Simulation summary

beta-trisilicon tetranitride in P63/m, No. 176, complex formed by a Si antisite on the N site and Hf on the Si site, ground-state structure at each charge state q; DD-r²SCAN (remark: the supercell may bias an open shell's anisotropy; not checked against measurements); minimum principal component of the elastic dipole tensor, charge state -2, Fermi level at the valence band maximum (positive for expansion) 14.9 eV; elastic dipole tensor, middle principal component, q = -2, E_F at VBM, positive if the defect expands the lattice 19.7 eV; elastic dipole tensor, max. principal value (q = -2, E_F at VBM, > 0 for expansion) 39.0 eV
CH3C(CH2)CH3 on Si-terminated Mo3Si(110) with 14.8 preadsorbed Si atoms per nm², supercell area of 1.35 nm²; r²SCAN+rVV10//rev-vdW-DF2 (remark: the same calculation in rev-vdW-DF2 missed its lab check on clean surfaces; the surface itself rearranges; the layer rearranges into a higher form than its reference, and a lower one may exist; an adsorbed state may be short-lived; the layer has a lower arrangement that the search missed); chemisorption or physisorption energy (negative if bound) -1.65 eV